Simulation summary

ZrZnP (P-62m) (-1.2% [0001] uniaxial strain) was studied in DFT (PBEsol), where its volume equals 15.5 Å^3/atom. Within EAM (force field), L12 PtAu3 (Pm-3m) (-1% [111] uniaxial strain) is found to have a volume of 17.2 Å^3/atom. Within DFT (PBEsol), Co3Au3Sn2 (P-6m2) is found to have a volume of 15.6 Å^3/atom. Within PBE+D3(BJ), In2GaSe2S (Cm) is found to have a volume of 26.7 Å^3/atom. Li2RhScO4 (P-3m1) (P = 2.5 GPa) was studied in DFT (PBEsol), where its volume equals 11.8 Å^3/atom. Within RPBE, SrHfSb6 (Cm) is found to have a volume of 30.7 Å^3/atom. K4TiCO6 (C2) was studied in DFT (PBEsol), where its volume equals 16.3 Å^3/atom. SrAl2SnO6 (I-42m) was studied in DFT (PBEsol), where its volume equals 10.3 Å^3/atom. Within SevenNet-0 (machine-learned potential), W8CoNiSi2 (P422) is found to have a volume of 14.5 Å^3/atom. Within DFT (PBEsol), RbLaMgO3 (Imm2) (P = 2 GPa) is found to have a volume of 15.5 Å^3/atom. Within GFN1-xTB (tight binding), Pb4SSe3 (I4/mmm) (+0.75% [001] uniaxial strain) is found to have a volume of 25.5 Å^3/atom. ZnIn2S2Se2 (Cmm2) was studied in DFT (PBE), where its volume equals 26.6 Å^3/atom.